DFT results

| crystal | case | functional | remark | result |
|---|---|---|---|---|
| a free-standing (101) film of 4 cation layers cut from polar orthorhombic (Pca21) Hf0.5Zr0.5O2 | polar axis c, Hf and Zr in alternate planes, with 1 × (OH⁻ added on the positive face and H⁺ added on the negative face) per 37 Å² cell | one-shot HSE06 on r2SCAN+rVV10 orbitals and geometries | this method missed its lab check; sensitive to the arrangement of H; the k-mesh can miss a band edge | ionisation energy I from bulk E$_{v}$ at the surface with positive bound charge 6.94 eV; bulk-referenced ionization potential of the negatively polarized surface 7.15 eV |
| a free-standing (010) film of 6 cation layers cut from polar orthorhombic (Pca21) ZrO2 | polar axis c, 2×1 cell, bare | HSE06 on r2SCAN+rVV10 geometries | this method missed its lab check; the k-mesh can miss a band edge | bulk-referenced ionization potential (average of the two surfaces) 9.08 eV |
| free-standing slab model of the (101) surface of polar orthorhombic Pmn2_1 HfO$_{2}$ containing 4 cation layers | indexed on a 3.4 × 5.1 × 3.8 Å cell, bare, faces named by its polarization as cut | HSE06 on r2SCAN+rVV10 geometries | not checked against measurements; the film left that phase as it relaxed, and what it became depends on the search; the k-mesh can miss a band edge | ionisation potential at the positive polar surface 8.16 eV; ionisation energy at the polarisation's negative face 8.17 eV; EA of the positively polarized surface 2.88 eV; EA (negative polar face) 2.88 eV; computed band gap E$_{g}$ (counting any surface states) 5.28 eV |
| free-standing slab model of the anatase (I41/amd) TiO$_{2}$ (100) surface containing 4 cation layers | bare | r2SCAN+rVV10 | not checked against measurements; the k-mesh can miss a band edge | energy from the valence band maximum to the vacuum level (average of both surfaces) 7.50 eV; electron affinity averaged over both surfaces 4.68 eV; computed band gap E$_{g}$ (counting any surface states) 2.82 eV |